DFT results

| Formula | System | Method | Remark | Harmonic vibrational wavenumber ν̃ [1/cm] |
|---|---|---|---|---|
| α-cristobalite SiO2(101) slab bearing 4.9 single silanols (≡Si-OH) per square nanometer of surface | band of the O-H stretch of OH bonded to Hf and Si (one mode per cell) at the reacting site before the step Hf-O-H* + SiMe3(NMe2) → Hf-O-SiMe3* + HNMe2 (earlier: HfCl4 binds at O-H and loses Cl as HCl, then H2O replaces the grafted group's Cl with OH, releasing HCl (three times)), 1.6 nm² cell | rev-vdW-DF2 | such values missed their lab check in r2SCAN+rVV10 | 3574 |